Calculated properties

According to r2SCAN, SrCu₂Ga (space group C2/m) has a unit-cell parameter a of 7.384 angstrom, a cell length b of 4.260 angstrom, a cell length c of 5.817 angstrom, a density ρ of 5.702 g/cm^3, an average nearest-neighbor distance ⟨dNN⟩ of 2.603 angstrom and a mean separation ⟨d⟩ between strontium and its 14 closest neighbors of 3.412 angstrom.

According to PET-OMat-S (machine-learned potential), B₃P₂Sb (space group P3m1) (-1% biaxial strain in the (0001) plane) has a total energy per atom referenced to zero strain of 2.818 meV/atom and an average in-plane stress (σxx + σyy)/2 (tensile > 0) of -3.299 GPa.

At the r²SCAN+SOC level, Au₂AgZn (space group P4mm) shows a density of electronic states g(E) within roughly 0.2 eV on either side of the Fermi level of 0.260 states/eV per atom and a mean Fermi speed of 11.56 10⁵ m/s.

According to HSE12s, Au₂AgIn₂Sn (space group P4̄m2) (-1.5% biaxial strain in the (001) plane) has an average volume per atom of 23 Å³/atom.

At the r²SCAN+D3(BJ) level, Ga₅Al₃TeSe₇ (space group P3m1) (-2.25% biaxial strain in the (0001) plane) shows a unit-cell parameter a of 3.707 angstrom, a cell length c of 33.03 angstrom, a density ρ of 4.691 g/cm^3, an average nearest-neighbor distance ⟨dNN⟩ of 2.444 angstrom, a min. Se–1NN distance of 2.430 angstrom and a maximum first-shell bond length around selenium of 2.442 angstrom.

According to r2SCAN, CrB₂ (space group P6₃/mmc) has a density of electronic states g(E) within roughly 0.4 eV on either side of the Fermi level of 0.354 states/eV per atom.

According to PET-OMat-S (machine-learned potential), Mg₂Cd₃HgTe₆ (space group P3m1) has a lowest zone-center optical phonon frequency (negative if imaginary) of 16.19 1/cm, a mean phonon thermal conductivity κph at a temperature of 300 K of 2.363 W/(m·K), a basal-plane (⊥ c) lattice thermal conductivity at T = 300 K of 2.604 W/(m·K), a c-axis lattice thermal conductivity at 300 K of 1.881 W/(m·K) and an average lattice thermal conductivity of the isotopically pure crystal at 300 K of 2.396 W/(m·K).

According to r2SCAN, Rb₂NaAlF₆ (space group Fm3̄m) (on the lattice of K2NaAlF6) has a me* of 0.48 m_0.

According to PET-OMat-S (machine-learned potential), Zr2AuGa (space group Cmmm) has a heat of formation of -0.5 eV per atom.

According to optB88-vdW, Rb₂PdF₂Br₂ (space group Pmm2) has a computed minimum direct band gap of 1.102 eV.

According to SevenNet-0 (machine-learned potential), ScInN₂ (space group P4/nmm) has a bulk modulus K of 180 GPa.

At the PBEsol level, Ti3ZnC (space group Pm-3m) shows a heat of formation of -0.5 eV per atom.

According to TM, delta-Pd₂Al₃ has an average volume per atom of 16 Å³/atom.

According to PET-OMAD-S (machine-learned potential), GeSi5 (space group P3m1) (remark: without LO-TO splitting) has a top zone-centre optical mode of 494 1/cm.

At the PBEsol level, KLiO (space group Cmce) (+0.75% shear strain between [100] and [010]) shows a ⟨ε∞⟩ of 3.087 and a mean long-wavelength refractive index of 1.757.

According to r2SCAN, Al₃NPAs (space group P3m1) (at 4 GPa) has a computed energy gap of 0.0 eV.

In the lab, unstrained TiO2 (brookite, Pbca) shows a band gap of 3.2 eV. At the GFN1-xTB (tight binding) level, brookite TiO₂ (+6.75% shear strain between [100] and [001]) shows a computed minimum direct band gap of 2.124 eV.

At the LDA level, Ni₂P (space group Fm3̄m) shows a density of electronic states g(E) within roughly 0.2 eV on either side of the Fermi level of 0.759 states/eV per atom and a mean Fermi speed of 4.799 10⁵ m/s.

At the r2SCAN level, Mg₂ZnCdSe₄ (space group Cm) (+3% biaxial strain in the (010) plane) (remark: without LO-TO splitting) shows a top zone-centre optical mode of 285 1/cm.

According to r2SCAN, CoPdNi₂ (space group P4/mmm) has an average volume per atom of 12 Å³/atom.

At the PET-OMAD-S (machine-learned potential) level, PbSi9 (space group Imm2) shows a bulk modulus K of 78 GPa.

At the PBEsol level, BaAg₂Si₂ (space group I4/mmm) (+1% biaxial strain in the (110) plane) (remark: without LO-TO splitting) shows a top zone-centre optical mode of 333 1/cm.

According to PBEsol, In₂Te (space group R3̄m) (at 4 GPa) has a computed energy gap of 0.0 eV.

According to HSE06, SnSi2Ge3 (space group Cm) has a computed minimum direct band gap of 1.184 eV and a harmonic mean of the directional hole effective masses of 0.131 m_0.